the gas-phase reaction Si(NMe2)3(OMe) → Si(NMe2)2(OMe) + NMe2
functional: a collision-limit estimate on ωB97M-V//PBE0-D3(BJ)
remark: not checked against measurements
log10 of the upper limit to the high-pressure-limit rate constant (s⁻¹) at 200 °C: -26.5
log10 of the upper limit to the high-pressure-limit rate constant (s⁻¹) at 300 °C: -18.3
log10 of the upper limit to the high-pressure-limit rate constant (s⁻¹) at 400 °C: -12.6

the reaction MoOF3* → MoOF2* + F* on Mo(110)
functional: RPBE//rev-vdW-DF2
intrinsic activation energy of the surface step, from the adsorbed reactant: 0.64 eV

reaction Ir(Cp)* → Ir* + (Cp)* on Ir(111)
functional: harmonic transition-state theory on RPBE//rev-vdW-DF2
remark: DFT didn't follow the whole path
200 °C forward rate constant, log10(k/s⁻¹): -8.7
300 °C forward rate constant, log10(k/s⁻¹): -5.4
400 °C forward rate constant, log10(k/s⁻¹): -3.0
log10(k_rev/s⁻¹) at 300 °C, per site at unit coverages: 7.3

amorphous Si₃N₄ with 4.3×10¹⁴ cm⁻² NH₂ and 4.3×10¹⁴ cm⁻² NH, tetrakis(dimethylamido)hafnium adsorbed on a full inhibitor layer of methanesulfonic acid (bound by MeSO3H + NH2* → CH3SO3* + NH3; 3.4 per nm²), 1.16 nm² cell, gas at 10 Pa
functional: transition-state theory on r²SCAN+rVV10
remark: not checked against measurements; one patch of a glass that a learned potential made; the slab has a lower form; with estimated vibrations
log10(θ) at adsorption-desorption equilibrium for the intact molecule, 250 °C, reactions ignored: -11.9